## K4Bi3SbS4Se4 in Cm
PET-MAD-S 1.6 (machine-learned potential) results
ΔHf: -0.91 eV per atom

## NbAu in P4/mmm
r²SCAN results
ΔHf: -0.14 eV per atom

## TaSi3Ge4 in P-43m
vdW-DF results
ΔHf: 0.40 eV per atom

## TiSn2Pt2Se10 in C2/m
rVV10 results
ΔHf: -0.46 eV per atom

## V4InGaC2 in P-6m2
GGA-PBEsol results
ΔHf: -0.51 eV per atom

## Ta2Co3Au2 in R-3m
r²SCAN results
remark: doubtful: a missing or small moment may come from starting with too little spin, or none
ΔHf: -0.01 eV per atom

## RbLaSe2 in R-3m
GGA-PBEsol results
ΔHf: -1.79 eV per atom

## Y2SiSe in R-3m
DFT-LDA results
remark: doubtful: it includes the strain energy of another functional's geometry
ΔHf: -1.42 eV per atom

## Ba3Au2In7 in R-3m
rVV10 results
remark: doubtful: it includes the strain energy of another functional's geometry
ΔHf: -0.44 eV per atom

## NiAl5 in P4/mmm
GGA-PBEsol results
ΔHf: -0.21 eV per atom

## SnPbGe3Si in Cm
SevenNet-l3i5 (machine-learned potential) results
ΔHf: 0.14 eV per atom

## BaCa4Te5 in C2/m
r2SCAN+SOC results
remark: doubtful: it includes the strain energy of another functional's geometry
ΔHf: -1.93 eV per atom

## Ta4Ir in I4/m
BEEF-vdW results
remark: doubtful: it includes the strain energy of another functional's geometry
ΔHf: -0.29 eV per atom

## KRb3Cd2Cl4Br4 in Amm2
GGA-PBEsol results
ΔHf: -1.59 eV per atom

## SnSi5N8 in F-43m
r²SCAN results
ΔHf: -0.83 eV per atom

## Cr3CN in Cmcm
AM05 results
remark: doubtful: it includes the strain energy of another functional's geometry
ΔHf: -0.36 eV per atom

## Sn2GeS2Se4 in C2/m, nanosheet, 1 monolayer
r2SCAN+D3(BJ) results
ΔHf: -0.31 eV per atom

## Co4CuPt3Ni6 in P1
GGA-PBEsol results
ΔHf: -0.03 eV per atom

## RaGa2Br6 in R3
PET-MAD-S 1.6+D3(BJ) (machine-learned potential) results
ΔHf: -1.53 eV per atom

## CrRh5 in Cm
MS-PBEl results
remark: doubtful: it includes the strain energy of another functional's geometry
ΔHf: -0.01 eV per atom

## MgCdZn4O6 in C2/m
r²SCAN results
ΔHf: -1.72 eV per atom

## RhCo4Pt3 in C2/m
GAM results
remark: doubtful: it includes the strain energy of another functional's geometry
ΔHf: -0.01 eV per atom

## Ag2SnS2Te in Cmc21
GGA-PBEsol results
ΔHf: -0.17 eV per atom

## HfTiNb2Ge2 in I4mm
mBEEF results
remark: doubtful: it includes the strain energy of another functional's geometry
ΔHf: -0.60 eV per atom